First-principles data

Calculations on the reaction O-[C3H9Si]* + Si2Cl6 → O-Si(SiCl3)Cl2* + [C3H9Si]Cl at a full inhibitor layer of (dimethylamino)trimethylsilane (bound by SiMe3(NMe2) + H* → SiC3H9* + C2H7N; 2.8 per nm²), less one molecule per cell, on amorphous SiO2 with 4.1 OH per nm² (1.45 nm² cell, gas at 10 Pa) with transition-state theory on ωB97M-V//r²SCAN+rVV10 (remark: not checked against measurements; a higher saddle may lie on the way; one patch of a glass that a learned potential made; the slab has a lower form; with estimated vibrations) yield a lg(r_net / s⁻¹) per site, competing pathways excluded, T = 250 °C of -18.6, a lg(r_net / s⁻¹) per site, competing pathways excluded, T = 400 °C of -14.7 and a lg(r_net / s⁻¹) per site, competing pathways excluded, T = 550 °C of -12.3.

With transition-state theory on optB88-vdW//r²SCAN+rVV10, we obtain for the reaction Hf(MeCp)2Me(OMe) → Hf(MeCp)2(OMe)* + Me* (Hf(MeCp)2Me(OMe) = methoxo(methyl)bis(methylcyclopentadienyl)hafnium) at a full inhibitor layer of acetylacetone (enol) (bound by Hacac → C5H7O2* + ½ H2; 2.7 per nm²) on clean W(110) (1.48 nm² cell, gas at 10 Pa) (remark: not checked against measurements; a higher saddle may lie on the way; from a constrained structure, not a true saddle; the inhibitors move aside, over an unknown barrier; the product can fall back, so it assumes a further step that takes 1 s; with estimated vibrations) a lg(r_net / s⁻¹) per site, competing pathways excluded, T = 150 °C of -26.4, a lg(r_net / s⁻¹) per site, competing pathways excluded, T = 250 °C of -23.3 and a lg(r_net / s⁻¹) per site, competing pathways excluded, T = 350 °C of -22.3.